First-principles data

Formula; Space group; Case; Functional; Remark; Result
OsSi; Pm-3m; r2SCAN structure; PBEsol; -; product ρλ of resistivity and mean free path (constant mean free path) 15.6 ×10⁻¹⁶ Ω m²
short-circuited TiC(001)/KNbO3(001)/TiC(001) heterostructure with KNbO3 in the tetragonal P4mm phase; -; 17 cation planes thick, ending in KO, rock-salt TiC strained to fit the film, abrupt single-domain model; r2SCAN+rVV10; not checked against measurements; "lower principal strain of the electrode to fit the film (positive if tensile) -8.1 %; higher principal strain of the electrode to fit the film (positive if tensile) -8.1 %"
ZnTe (zinc telluride); F-43m; substitutional Cr on the Zn site (Cr_Zn); r2SCAN+rVV10; -; "distance from the Cr atom to its nearest neighbour, Te (charge +1) 2.66 Å; displacement of the Cr atom from the lattice site (charge +1) 0.04 Å; distance from the Cr atom to its nearest neighbour, Te (charge 0) 2.68 Å; displacement of the Cr atom from the lattice site (charge 0) 0.01 Å; distance from the Cr atom to its nearest neighbour, Te (charge -1) 2.69 Å; displacement of the Cr atom from the lattice site (charge -1) 0.03 Å"
polar orthorhombic (Pca21) HfO2 with Ti on 25% of the cation sites; -; stress-free, one quasi-random Hf24Ti8O64 cell; r2SCAN+rVV10; -; "mean Born effective charge of Ti 5.27 e; mean Born effective charge of Hf 5.31 e; mean Born effective charge of O -2.65 e"
bcc W(100) with one adsorbed Ti atom per cell; -; 161 Å² surface cell; PBEsol+SOC + Boltzmann transport; "the same calculation in r2SCAN missed its lab check; the bare face reconstructs in this cell"; "diffuseness 1 - p of electron scattering (share of drift momentum lost, 0 if specular) 0.603; added resistivity times thickness per surface of a thick film 12.18 μΩ cm nm; diffuse-scattering cross-section per defect 28.8 Å²; rise in resistivity times thickness over the clean surface's, scaled to one defect per nm² 5.82 μΩ cm nm"
amorphous In-Ga-Zn-O (In:Ga:Zn = 3:2:1); -; "In atom (with a share of the trapped electrons; neighbours O at 2.05, 2.10 and 2.24 Å; nearest metal Ga at 2.62 Å; 2.09 Å from the defect) at an O vacancy holding one H (charge -1; as H on metal; the missing O was bonded to 2 In, 1 Ga and 1 Zn; nearest metals Ga at 2.1 Å, In at 2.1 Å, Zn at 2.4 Å, In at 2.5 Å and In at 3.6 Å)"; r2SCAN; "a learned potential made the glass; metals trap two of the electrons, and in HSE06 such forms are almost never as stable as charge +1; includes a lasting rearrangement of the glass"; gain of s electrons in the atom's sphere (relative to the same atom without the defect) 0.14
HfO2 in the monoclinic P21/c phase; -; in-plane cell vectors of the polar phase's (101) plane scaled by +3% biaxial strain, own orientation of lowest energy; r2SCAN+rVV10; not checked against measurements; "mean static permittivity (at fixed strain) 17.4; static permittivity normal to the film (at fixed strain, with its long axis at about 45° to the film's normal, its twofold axis in the film's plane and the normal within its obtuse angle) 19.0; mean optical permittivity 4.69; lowest principal static permittivity (at fixed strain) 14.7; middle principal static permittivity (at fixed strain) 17.8; highest principal static permittivity (at fixed strain) 19.9"
a free-standing (101) film of 3 cation layers cut from anatase (I41/amd) TiO2; -; bare; HSE06 on r2SCAN+rVV10 geometries; "not checked against measurements; the k-mesh can miss a band edge"; "ionisation energy (mean of both faces) 8.54 eV; electron affinity (mean of both faces) 4.48 eV; theoretical band gap (counting any surface states) 4.06 eV"
the reaction SiCl* → Cl* + Si* on Si-terminated hexagonal MoSi2(10-11); -; -; optB88-vdW//rev-vdW-DF2; not checked against measurements; reaction energy (each species adsorbed separately) -0.21 eV
the gas-phase dissociation BClBr → BCl + Br; -; -; B2GP-PLYP-D3(BJ)//ωB97X-D3(BJ); not checked against measurements; bond dissociation energy at 0 K 2.76 eV
perovskite-phase SrTiO3 with Sn occupying 2 of the Ti sites in 8 formula units; -; one quasi-random cell, stress-free, space group Cc, pseudocubic axes a ≤ b ≤ c, single domain at 0 K and fixed strain; PBEsol; "the same calculation in r2SCAN+rVV10 missed its lab check; a very soft mode makes the permittivity uncertain along one axis; functionals disagree over twofold along one direction; the cell is polar, so this may be a frozen ferroelectric's response; omits the quantum motion that keeps real SrTiO3 non-polar"; "lowest principal static permittivity 61.2; middle principal static permittivity 227; highest principal static permittivity 454"
free-standing ZrO2 slab (parent phase: antipolar orthorhombic Pbca, orientation: (100), cation layers: 4); -; indices in the a, b, c = 10.1, 5.3, 5.1 Å setting, adsorbate-free; HSE06 on r2SCAN+rVV10 geometries; "not checked against measurements; the k-mesh can miss a band edge"; electron affinity (from the bulk band edge, mean of both faces) 3.03 eV
Ta at the coincidence interface of Cu(111) with Ta-terminated WC-type TaN(0001); -; one solute atom per 0.66 nm², matched at 4:3 surface cells, rotated by 30°, TaN strained by -0.6% and -0.6%; RPBE; "not checked against measurements; an idealized interface, with no sites tried inside the TaN"; segregation energy from a substitutional site in bulk Cu (negative if bound) (most stable site) -0.70 eV
wz-GaN:Zn,Mo with 25% Zn and 8.33% Mo as percentages of all cation sites; -; relaxed lattice parameters and positions (zero stress), one Ga32Zn12Mo4N48 SQS, no configurational averaging; HSE06; not checked against measurements; "lattice constant a 3.233 Å; lattice constant c 5.230 Å"
dissociation of Rh(cyclo[CCHCHCHCH])(COD)* into Rh(COD)* and cyclo[CCHCHCHCH]* on the Rh(211) surface; -; cod: 1,5-cyclooctadiene; r2SCAN+rVV10//rev-vdW-DF2; "this method puts whole depositions too far uphill; the slab's lower magnetic state isn't used"; reaction energy (each species adsorbed separately) -0.50 eV
gaseous SbH(tBu); -; name: (tert-butyl)hydridoantimony; ωB97M-V//ωB97X-D3(BJ); not checked against measurements; adiabatic ionization energy (the cation is rearranged) 7.52 eV
surface reaction SiI3N(C(CH3)(NCH3))(CH3)(ads) → SiI2N(C(CH3)(NCH3))(CH3)(ads) + I(ads) on IrSi(011) with Si termination (lattice parameters b < a < c); -; -; r2SCAN+rVV10//rev-vdW-DF2; "the same calculation in rev-vdW-DF2 missed its lab check; a lower, chelated state may have been missed"; activation barrier from the adsorbed reactant 0.06 eV
an isolated pair of neutral Mg and Rh atoms; -; lowest electronic state found, classical scattering by the repulsive part of the potential, by centre-of-mass energy; scalar-relativistic LDA; not checked against measurements; "momentum-transfer cross section (at 100 eV) 3.45 Å²; momentum-transfer cross section (at 300 eV) 2.08 Å²; momentum-transfer cross section (at 1000 eV) 1.03 Å²; momentum-transfer cross section (at 3000 eV) 0.493 Å²"
polar orthorhombic (Pca21) ZrO2 with Ti on 6.25% of the cation sites; -; Zr30Ti2O64 SQS (one configuration), (001) film strained biaxially by -1%, collective polarization reversal, anions crossing the cation planes, Pbcm-mediated; PBEsol; not checked against measurements; "switching barrier 117.7 meV per formula unit; energy of the reversed state relative to the start, with the dopants left in place 0.2 meV per formula unit; spontaneous polarization (half the charge switched along c) 65.8 μC/cm²"
a Si vacancy near the interface of SiO2 on 4H-SiC(11-20); -; 6.8 Å into the 4H-SiC from interface 2, at a site bonded to 4 C; r2SCAN; "one site in one model; the defect moves or rebonds away from this site; the same calculation in HSE06 missed its lab check"; "transition level above valence band of 4H-SiC (+2/+1) 0.94 eV; transition level above valence band of 4H-SiC (+1/0) 1.63 eV; transition level above valence band of 4H-SiC (0/-1) 1.23 eV"
diamond-cubic Ge; Fd-3m; interstitial H, charge +1, no free-carrier scattering, 1e20 defects/cm³, 300 K, relaxation-time approximation; PBEsol (partly with r2SCAN force constants) + T-matrix and Boltzmann transport; "the same calculation in r2SCAN missed its lab check on dopants that give free carriers; the host's gap nearly or wholly closes in this functional; rough, as an atom is too loosely held to be harmonic"; "phonon frequency (below which 50% of the heat is carried) 1.1 THz; phonon mean free path (below which 50% of the heat is carried) 650 nm"
rearranged form of α-cristobalite SiO2(101) with NH2, after replacing 4.9 NH2 per nm² by Cl; -; lateral cell area of 1.63 nm²; r2SCAN+rVV10; the surface is metastable, as it has a lower form; "mean Bader charge before the modification (surface Si bonded to 1 Cl of the added atoms) 3.33 e; mean Bader charge after the modification (surface Si bonded to 1 Cl of the added atoms) 3.30 e; mean length of the intact back bonds to O before the modification (surface Si bonded to 1 Cl of the added atoms) 1.622 Å; mean length of the intact back bonds to O after the modification (surface Si bonded to 1 Cl of the added atoms) 1.613 Å"
diamond cubic silicon; -; Al–S defect pair (Al_Si–S_Si), charge 0, spin 1/2, about Cs symmetry, nucleus: Si with 4 Si at 2.35 to 2.36 Å, 3.66 Å from the atom with the most spin; DD-PBE0 on HSE06 geometries; -; net spin on the atom (in its Voronoi cell) 0.019 electrons
amorphous Si3N4 surface with 4.3 NH2 nm⁻² and 4.3 NH nm⁻²; -; "reaction N-H* + WF6 → N-WF5* + HF at a full inhibitor layer of acetic acid (bound by AcOH + NH2* → C2H3O2* + NH3; 4.3 per nm²), 1.16 nm² surface unit cell, gas-phase pressure of 10 Pa"; transition-state theory on HSE06-D3(BJ)//r2SCAN+rVV10; "not checked against measurements; its edge-sharing tetrahedra may be unusually reactive; one patch of a glass that a learned potential made; the slab has a lower form; with estimated vibrations"; "log10 of the net rate per site in s⁻¹, ignoring competing reactions (250 °C) -7.7; log10 of the net rate per site in s⁻¹, ignoring competing reactions (400 °C) -6.1; log10 of the net rate per site in s⁻¹, ignoring competing reactions (550 °C) -5.0"